Computed values

A complex of beryllium at the gallium position and chlorine at the oxygen position in beta-Ga2O3 [C2/m] (charge 0, on the Ga site with 4 O at 1.84 to 1.87 Å and the O site with 3 Ga at 1.84 to 1.94 Å, atom: Be with 3 O at 1.59 to 1.63 Å and 1 Cl at 2.21 Å, part of the defect) was studied in r2SCAN ΔSCF (remark: such values missed their lab check, which had only other elements; functionals differ on Be's initial-state shifts), where its initial-state Be 1s binding-energy shift with respect to the Be_Ga defect with charge -1 equals 0.54 eV and its core-hole screening contribution to the Be 1s binding-energy shift with respect to substitutional Be_Ga with charge -1 equals 0.02 eV.
A complex of beryllium at a substitutional site and oxygen at a substitutional site in diamond (C) (charge 0, atom: Be with 3 C at 1.63 Å and 1 O at 1.68 Å, part of the defect) was studied in r2SCAN ΔSCF (remark: such values missed their lab check, which had only other elements; one k-point can split like atoms by about 0.3 eV; functionals differ on Be's initial-state shifts), where its initial-state Be 1s binding-energy shift with respect to the Be_C defect with charge -2 equals 3.30 eV and its core-hole screening contribution to the Be 1s binding-energy shift with respect to substitutional Be_C with charge -2 equals 0.20 eV.